formation of [Bi(NH3)5(H2O)2]³⁺ from [Bi(NH3)4(H2O)4]³⁺ and NH3 in aqueous solution with release of 2 H2O
functional: ωB97M-V/C-PCM//B3LYP-D4 with no outer waters
remark: the same calculation in ωB97M-V/SMD missed its lab check
log10 of the binding constant at 25 °C: 1.0

aqueous equilibrium [CoCl3(H2O)3]⁻ + Cl⁻ ⇌ [CoCl4]²⁻ + 3 H2O
functional: LC-ωPBE-D3(BJ)/SMD//B3LYP-D4 with no outer waters
remark: the same calculation in ωB97M-V/SMD missed its lab check; the method's mean absolute error on like measurements is 8.8 log units
log10 of the binding constant at 25 °C: 12.5

[Fe(H2O)6]³⁺ + C6H5O⁻ ⇌ [Fe(C6H5O)(H2O)5]²⁺ + H2O in water, ligand, in any protonation state: phenolate
functional: PBE0-D3(BJ)/SMD//B3LYP-D4 with 12 explicit outer waters
remark: the same calculation in ωB97M-V/SMD missed its lab check; the method's mean absolute error on like measurements is 2.2 log units; a ligand is largely a radical, so the oxidation state is only formal
log10 of the binding constant at 25 °C: 6.1

the aqueous equilibrium [Al(C2H3O2)2(H2O)4]⁺ + C2H3O2⁻ ⇌ [Al(C2H3O2)3(H2O)3] + H2O, ligand, in any protonation state: acetate
functional: DLPNO-CCSD(T)/CBS//B3LYP-D4 plus ωB97M-V/SMD solvation with no outer waters
remark: the same calculation in ωB97M-V/SMD missed its lab check; the method's mean absolute error on like measurements is 9.5 log units
log10 of the binding constant at 25 °C: 9.4

NH3 binding to [Mn(H2O)6]³⁺ in water (giving [Mn(NH3)(H2O)5]³⁺ + H2O)
functional: ωB97M-V/SMD//B3LYP-D4 with 12 explicit outer waters
remark: this method missed its lab check; the method's mean absolute error on like measurements is 1.8 log units
log10 of the binding constant at 25 °C: 6.5
standard Gibbs energy of reaction at 25 °C: -37.3 kJ/mol

aqueous ligand substitution [RhCl5(H2O)]²⁻ + Cl⁻ → [RhCl6]³⁻ + H2O
functional: r²SCAN-D4/SMD//B3LYP-D4 with 12 explicit outer waters
remark: the same calculation in ωB97M-V/SMD missed its lab check; the method's mean absolute error on like measurements is 1.9 log units
log10 of the binding constant at 25 °C: -6.1

aqueous-phase ligand substitution [Hg(H2O)6]²⁺ + CH2N5⁻ → [Hg(CH3N5)(OH)(H2O)2]⁺ + 3 H2O, ligand, in any protonation state: 5-aminotetrazolate
functional: r²SCAN-D4/SMD//B3LYP-D4 with no outer waters
remark: the same calculation in ωB97M-V/SMD missed its lab check; the method's mean absolute error on like measurements is 8.8 log units
log10 of the binding constant at 25 °C: 17.1

stepwise complex formation [NiCl3(H2O)3]⁻ + Cl⁻ ⇌ [NiCl4(H2O)2]²⁻ + H2O in water
functional: LC-ωPBE-D3(BJ)/SMD//B3LYP-D4 with no outer waters
remark: the same calculation in ωB97M-V/SMD missed its lab check; the method's mean absolute error on like measurements is 8.8 log units; a species may have a lower form
log10 of the binding constant at 25 °C: -0.8

NH2OH binding to [Ir(H2O)6]³⁺ in water (giving [Ir(NH2OH)(H2O)5]³⁺ + H2O), ligand, in any protonation state: hydroxylamine
functional: ωB97M-V/C-PCM//B3LYP-D4 with no outer waters
remark: the same calculation in ωB97M-V/SMD missed its lab check
log10 of the binding constant at 25 °C: 13.7

NH3 binding to [Ir(NH3)2(H2O)4]³⁺ in water (giving [Ir(NH3)3(H2O)3]³⁺ + H2O)
functional: PBE0-D3(BJ)/SMD//B3LYP-D4 with no outer waters
remark: the same calculation in ωB97M-V/SMD missed its lab check; the method's mean absolute error on like measurements is 8.8 log units
log10 of the binding constant at 25 °C: 15.1

the aqueous equilibrium [Sn(NH3)2(H2O)2]²⁺ + NH3 ⇌ [Sn(NH3)3(H2O)2]²⁺
functional: DLPNO-CCSD(T)/CBS//B3LYP-D4 plus ωB97M-V/SMD solvation with no outer waters
remark: the same calculation in ωB97M-V/SMD missed its lab check; the method's mean absolute error on like measurements is 9.5 log units
log10 of the binding constant at 25 °C: 3.1

the aqueous equilibrium [In(H2O)6]³⁺ + C2H3N3 ⇌ [In(C2H3N3)(H2O)5]³⁺ + H2O, ligand, in any protonation state: 1,2,4-triazole
functional: PBE0-D3(BJ)/SMD//B3LYP-D4 with no outer waters
remark: the same calculation in ωB97M-V/SMD missed its lab check; the method's mean absolute error on like measurements is 8.8 log units
log10 of the binding constant at 25 °C: 2.1